First-principles data

rev-vdW-DF2 gives the (010) surface plane of SrCa5S6 (C2/m) (6.0 Å film) an E_vac − E_VBM of 4.26 eV.

revPBE0 gives Se substituting for Ge in MgGeAs2 (I-42d) (1 in 8) a calculated widest band gap in the vicinity of the Fermi level of 1.327 eV and a calculated E_LUMO − E_HOMO of 1.327 eV.

evGW0@r²SCAN predicts that a P dopant on an As site (site 2 of 5) in BeAs2 (C2/c) (1 in 16) has a calculated widest band gap in the vicinity of the Fermi level of 1.073 eV and a calculated E_LUMO − E_HOMO of 1.073 eV.

HSE06 predicts that the (10-11) surface plane of Au6Cu7 (R-3m) (4.2 Å film) (remark: doubtful) has a density of states within about 0.2 eV of the Fermi energy of 0.225 states/eV per atom.

LDA gives neutral vanadium on the Zn site in V2ZnN (R-3m) (28-atom cell) a density of states within about 0.4 eV of the Fermi energy of 0.642 states/eV per atom.

vdW-DF-cx predicts that an As dopant on a Sn site (9-fold site) in Ca2NiSn2 (C2/m) (1 in 12) (remark: doubtful: it includes the strain energy of another functional's geometry) has a substitutional energy of -0.97 eV.

r²SCAN gives the (100) surface plane of AuAg4In (Cmmm) (4.1 Å film) (remark: doubtful: the k-mesh, or the interpolation on it, may be too coarse) a WF of 4.22 eV.

HSEsol predicts that Rh3Co3Al2 (Pm) has a net spin moment of 0.83 μB/atom.

LDA gives Fe3Al (Fm-3m) a density of states within about 0.4 eV of the Fermi energy of 1.074 states/eV per atom, a spin polarisation near the Fermi level of -17.59 % and a highest spin magnetic moment among all atomic sites of 2.323 μB. When it is measured, the ordered moment is 1.46 μB (for Fe, Fe II site, average).

HSE06 predicts that the (100) surface of MgYAl4 (Immm) (11.2 Å film) has a density of states within about 0.2 eV of the Fermi energy of 0.399 states/eV per atom.

LDA predicts that the (11-20) surface plane of Zr3C2 (R-3m) (9.9 Å film) has a density of states within about 0.2 eV of the Fermi energy of 0.683 states/eV per atom.

AM05 predicts that the (100) surface plane of RhCo2 (P4/nmm) (5.2 Å film) (remark: doubtful: it includes the strain energy of another functional's geometry) has a surface energy of 2.95 J m-2.

PBEsol gives rock-salt NpP an a of 5.521 angstrom. Experiment gives it a = 5.615 Å (NaCl type).

MACE-MPA-0 (machine-learned potential) gives a neutral native Sn interstitial in BaSn2O3 (Pnna) (24-atom cell, from the pure elements) an E_form of 2.21 eV.

optB86b-vdW predicts that the (11-20) surface plane of SrZn2P2 (P-3m1) (8.1 Å film) has a CBM depth below vacuum of 2.97 eV.

PET-OMat-S (machine-learned potential) predicts that a Pb dopant on a Sn site (next to 3 S and 3 Se) in NbSn4S8Se2 (P-3m1) (1 in 16) (remark: doubtful: it includes the strain energy of another functional's geometry) has a substitutional energy of 1.20 eV.